First-principles data

free-standing porous graphene (one hexagon of six atoms removed, all 6 edge atoms singly H-terminated) with one CH4 molecule on it / RPBE-D3(0) on r2SCAN+rVV10 geometries (remark: r2SCAN+rVV10 missed its lab check on the few such cases measured; partly strain, at r2SCAN+rVV10's lattice constant) / energy relative to the free gas (at the transition state for passing through) 2.57 eV / barrier to pass through the sheet from its physisorption well 2.76 eV
a-InGaZnO4 (cooling rate 270 K/ps), Ga atom (bonded to 4 O; 2.83 Å from the defect) at an O vacancy holding one H (charge +1; as H on metal; the missing O was bonded to 2 In and 2 Zn; nearest metals Zn at 1.8 Å, Zn at 1.8 Å, In at 2.6 Å, In at 2.7 Å and Ga at 2.8 Å) / r²SCAN (remark: such values missed their lab check; a learned potential made the glass) / quadrupole coupling C_Q of ⁷¹Ga -17.1 MHz / field-gradient asymmetry η 0.36